{"compound": "Q³ α-cristobalite SiO2(101) surface (4.9 SiOH nm⁻²)", "system": "band of the symmetric Si-C stretch of CH3 bonded to Si (mixed with the Si-N stretch of N bonded to two C and Si; one mode per cell) at the reacting site after the step O-H* + SiMe2(NMe2)2 → O-SiMe2(NMe2)* + HNMe2, supercell cross-section 1.6 nm²", "method": "PBEsol", "remark": "not checked against measurements; the product may have lower forms; less sure, as it couples to atoms that were held", "IR intensity per cell with the field normal to the surface [km/mol]": 3.9}
{"compound": "(2×1)-reconstructed Si(001) with all other surface sites left bare", "system": "band of the Si-Si stretch of SiH bonded to Ge and two Si (mixed with the motion of the slab's own bonds; one mode per cell) at the reacting site after the step SiH2* → SiH* + H* (bridging neighbouring atoms of two dimers in one row (Si and Ge)), supercell cross-section 2.4 nm²", "method": "r2SCAN+rVV10", "remark": "not checked against measurements; this method's intensities are noisy on Si and Ge, and weak ones by twofold or more; the product may have lower forms", "IR intensity per cell with the field normal to the surface [km/mol]": 0.0}
{"compound": "OH-covered monoclinic HfO2(-111) (2.3 terminal OH nm⁻², 2.3 bridging OH nm⁻²)", "system": "band of the O-H stretch of hydrogen-bonded OH bonded to two Hf (2 modes per cell) at the reacting site before the step O-H* + HfBr4 → O-HfBr3* + HBr, supercell cross-section 1.3 nm²", "method": "rev-vdW-DF2", "remark": "not checked against measurements", "IR intensity per cell with the field normal to the surface [km/mol]": 74}
{"compound": "β-Si3N4(0001) with 6.0 Si-H and 6.0 NH per nm²", "system": "band of the Si-H stretch of SiH bonded to three N (9 modes per cell), 1.5 nm² cell", "method": "rev-vdW-DF2", "remark": "not checked against measurements", "IR intensity per cell with the field normal to the surface [km/mol]": 290}
{"compound": "bare tungsten (110) substrate", "system": "band of the up-and-down vibration of H bonded to three W (mixed with the in-plane vibration of H bonded to three W; one mode per cell) at the reacting site before the step Cl* + H* → HCl (earlier: HCl dissociates at a bond to H), supercell cross-section 1.1 nm²", "method": "rev-vdW-DF2", "remark": "not checked against measurements", "IR intensity per cell with the field normal to the surface [km/mol]": 0.0}
{"compound": "zinc-blende ZnS(110), with one H2S for each top Zn, a third of them split into SH and H", "system": "band of the S-H stretch of SH bonded to Zn (mixed with the S-H stretch of SH2 bonded to Zn; the higher in wavenumber of 2 such; one mode per cell), 1.2 nm² cell", "method": "PBEsol", "remark": "not checked against measurements; rough, from few k-points", "infrared band strength per cell, summed over the two in-plane axes [km/mol]": 13}
{"compound": "OH/H-terminated Ge(100)-(2×1) (one of each per dimer, all OH on the same side of the dimer row)", "system": "band of the torsion of OH bonded to Ge (the higher in wavenumber of 2 such; one mode per cell) at the reacting site after the step O-H* + SiMe3(NMe2) → O-SiMe3* + HNMe2, supercell cross-section 1.3 nm²", "method": "r2SCAN+rVV10", "remark": "not checked against measurements; this method's intensities are noisy on Si and Ge, and weak ones by twofold or more; the product may have lower forms", "IR intensity per cell with the field normal to the surface [km/mol]": 3.5}
{"compound": "hydroxylated α-Al2O3(0001), with 15.3 bridging OH per nm²", "system": "band of the bend of OH bonded to two Al and Hf (the higher in wavenumber of 2 such; one mode per cell) at the reacting site after the step O-H* + HfI4 → O-HfI3* + HI, 1.4 nm² cell", "method": "r2SCAN+rVV10", "remark": "not checked against measurements; the product may have lower forms", "IR intensity per cell with the field normal to the surface [km/mol]": 77}
{"compound": "AlN(10-10), with one OH on each top Al and one H on each top N", "system": "band of the Al-O stretch of OH bonded to Al (one mode per cell), 0.9 nm² cell", "method": "PBEsol", "remark": "not checked against measurements; rough, from few k-points", "infrared band strength per cell, summed over the two in-plane axes [km/mol]": 360}
{"compound": "clean GaN(10-10)", "system": "band of the N-H stretch of NH bonded to three Ga (one mode per cell) at the reacting site after the step H2O(g) → OH* + H* (at two bonded surface atoms (bare Ga and bare N)), supercell cross-section 1.3 nm²", "method": "rev-vdW-DF2", "remark": "not checked against measurements; the product may have lower forms", "IR intensity per cell with the field normal to the surface [km/mol]": 4.4}
{"compound": "amorphous Si2N2O with 1.7 NH2, 3.4 OH and 3.4 NH per nm²", "system": "band of the antisymmetric N-H stretch of NH2 bonded to Si (2 modes per cell), 1.2 nm² cell", "method": "PBEsol", "remark": "not checked against measurements; one small patch, and a learned potential made the glass", "IR intensity per cell with the field normal to the surface [km/mol]": 11}